| Formula | Symmetry | Theory | Remark | Debye temperature ΘD from the average sound velocity [K] |
|---|---|---|---|---|
| TiW2CN2 | Amm2 | DFT (PBEsol) | - | 683.4 |
| AlGaO₆W | No. 163 | BEEF-vdW | - | 546.3 |
| Al₄As₅Ga | No. 82 | GFN1-xTB (tight binding) | - | 309.7 |
| BaLi₄N₂ | No. 141 | DFT (PBEsol) | - | 357.7 |
| PtBiTe | Pmn21 | HSE06 hybrid DFT | - | 188.3 |
| CdSe₃TeZn₃ | No. 8 | Stillinger-Weber (force field) | - | 265.6 |
| BaTiO₃ (barium metatitanate) | No. 11 | DFT (PBEsol) | - | 324.8 |
| IrPtSi₂ | No. 26 | DFT (PBEsol) | - | 386.9 |
| HgS₃Te₂Zn₄ | No. 44 | DFT (PBEsol) | - | 236.7 |
| LaS₂Sc | No. 123 | HSE06 hybrid DFT | - | 345.8 |
| AgHgLiS₄Si | No. 82 | DFT (PBEsol) | - | 242.0 |
| CaLa₂O₆Zr | No. 148 | DFT (PBEsol) | - | 423.4 |
| Zr2RhAu | P4/mmm | DFT (PBEsol) | - | 217.5 |
| Ba2Ag | I4/mmm | rev-vdW-DF2 | - | 133.4 |
| CHfN₂V₃ | No. 44 | DFT (PBEsol) | - | 629.5 |
| Fe₂O₆Sr | No. 162 | DFT (PBEsol) | not the ground state | 472.6 |